Simulation summary

r2SCAN gives rhombohedral MgZrN2 (R-3m) (-2% isotropic strain within the (0001) plane) an ε⊥ (normal to the (0001) plane) of 0.750 %.
HSE06 predicts that InGa6P7 (R3m) (+1% biaxial strain in the (0001) plane) has an ε⊥ (normal to the (0001) plane) of -0.442 %.
r2SCAN gives rhombohedral PbSnSSe (R3m) (+2.4% isotropic strain within the (0001) plane) an ε⊥ (normal to the (0001) plane) of -2.458 %.
r2SCAN predicts that trigonal GaAl2P2As (P3m1) (+0.75% isotropic strain within the (0001) plane) has an ε⊥ (normal to the (0001) plane) of -0.362 %.